SrIrGe3(100) surface (I4mm), 8.9 Å slab
functional: DFT (PBEsol)
N(E) within ~0.2 eV of E_F: 0.480 states/eV per atom

D019 WIr3 (P63/mmc), Ni atom occupying an Ir lattice site, 1-in-18 replacement
functional: HSE06 hybrid DFT
N(E) within ~0.4 eV of E_F: 0.440 states/eV per atom